First-principles data

At the r²SCAN with a full core hole level, an O atom (neighbours Ga at 1.89 Å (which has 5 O), In at 2.07 Å (6 O), In at 2.28 Å (6 O), In at 2.52 Å (6 O)) in amorphous InGaZnO₄ (sample 1, generated by quenching, no defect introduced, smeared by 1 eV, energy axis anchored to the peak position measured for ZnO) (remark: not checked against measurements; a learned potential made the glass) shows a peak cross-section of the O K-edge absorption (1st of 3 peaks) of 0.96 Mb, a peak cross-section of the O K-edge absorption (2nd of 3 peaks) of 0.77 Mb and a peak cross-section of the O K-edge absorption (3rd of 3 peaks) of 0.81 Mb.
At the transition-state theory on rev-vdW-DF2//r²SCAN+rVV10 level, (cyclopentadienyl)tris(dimethylamido)hafnium adsorbed on a full inhibitor layer of methanesulfonic acid (bound by MeSO3H + OH* → CH3SO3* + H2O; 4.2 per nm²), less one molecule per cell, on amorphous HfO2 with 6.7 OH per nm² (1.19 nm² cell) (remark: not checked against measurements; one patch of a glass that a learned potential made; the reference layer relaxed to a lower form; with estimated vibrations) shows a log10 of the rate constant of molecular desorption in s⁻¹ (150 °C) of 11.6.
According to transition-state theory on optB88-vdW//r²SCAN+rVV10, the reaction O-H* + Zr(NMe2)4 → O-Zr(NMe2)3* + HNMe2 (Zr(NMe2)4 = tetrakis(dimethylamido)zirconium) at a full inhibitor layer of (dimethylamino)trimethylsilane (bound by SiMe3(NMe2) + H* → SiC3H9* + C2H7N; 2.8 per nm²), less one molecule per cell, on non-crystalline SiO₂ with 4.1 surface OH groups per square nanometer (A = 1.45 nm², P = 10 Pa) (remark: not checked against measurements; from a constrained structure, not a true saddle; one patch of a glass that a learned potential made; the slab has a lower form; with estimated vibrations) has a log10 of the net rate per site in s⁻¹, ignoring competing reactions (150 °C) of 2.8, a log10 of the net rate per site in s⁻¹, ignoring competing reactions (250 °C) of 1.3 and a log10 of the net rate per site in s⁻¹, ignoring competing reactions (350 °C) of 0.2.
According to detailed balance with unit sticking on RPBE//rev-vdW-DF2, RuF₅ adsorbed on Ru/Si-terminated CsCl-type RuSi(110) (remark: the same calculation in rev-vdW-DF2 missed its lab check on binding energies; some starts fell apart, so it may be short-lived) has a log10 of the desorption rate constant in s⁻¹ (200 °C) of -17.0, a log10 of the desorption rate constant in s⁻¹ (300 °C) of -11.2 and a log10 of the desorption rate constant in s⁻¹ (400 °C) of -7.3.